DFT results

low-density a-InGaZnO₄ model with ρ = 5.53 g·cm⁻³, O atom (bonded to 1 In, 1 Ga and 1 Zn; 3.20 Å from the defect) at an O vacancy holding one H (charge +1; as H on metal; the missing O was bonded to 1 In, 1 Ga and 1 Zn; nearest metals Zn at 1.9 Å, In at 2.1 Å, Ga at 2.7 Å, Zn at 3.4 Å and Zn at 3.4 Å) by r2SCAN (remark: not checked against measurements; a learned potential made the glass; includes a lasting rearrangement of the glass; without the cell's charged background, about 0.2 eV higher per unit of positive charge; with the core hole its sign may differ) -> initial-state oxygen 1s core-electron binding energy minus its mean value in the film without defects 0.04 eV, O 1s BE shift (initial state only, same atom, defective minus pristine) 0.12 eV